First-principles data

According to r2SCAN, of the electrons alone, at long wavelengths, monoclinic CaO5SiTi (space group C2/c) has a refractive index n of 2.028 and a Δn of 0.213. As measured, it has a refractive index of 1.907 (sphene (titanite), at 589 nm, middle principal value). As measured, CaO5SiTi (sphene) has a size of the birefringence of 0.12 (at 589 nm).
According to r2SCAN, of the electrons alone, at long wavelengths, orthorhombic BaF4Zn (space group Cmc2_1) has a refractive index n of 1.552 and a Δn of 0.032. When it is measured, the refractive index is 1.499 (at 1060 nm, least principal value).
At the r2SCAN, of the electrons alone, at long wavelengths level, tetragonal F2HMgRb (space group P4/mmm) shows a refractive index n of 1.562 and a Δn of 0.015.
At the PBEsol, of the electrons alone, at long wavelengths level, hexagonal AcKO2 (space group P6_3/mmc) shows a refractive index n of 1.914 and a Δn of 0.199.
At the r2SCAN, of the electrons alone, at long wavelengths level, tetragonal AlNaO4Si (space group I-4) shows a refractive index n of 1.523 and a Δn of 0.012. Measurements on AlNaO4Si (carnegieite) find a size of the birefringence of 0.004 (single crystal, at 589 nm). Measurements on AlNaO4Si (nepheline, P63) find a refractive index of 1.53 (at 589 nm, single value for anisotropic crystal).
According to r2SCAN, of the electrons alone, at long wavelengths, orthorhombic CsO6TeV (space group Ima2) has a refractive index n of 2.144 and a Δn of 0.102.
At the r2SCAN, of the electrons alone, at long wavelengths level, rhombohedral Na2Pb2SrTe4 (space group R-3m) shows a refractive index n of 2.864 and a Δn of 0.367.
According to r2SCAN, of the electrons alone, at long wavelengths, Ruddlesden–Popper NaNdO4Ti (space group P4/nmm) has a refractive index n of 2.044 and a Δn of 0.096.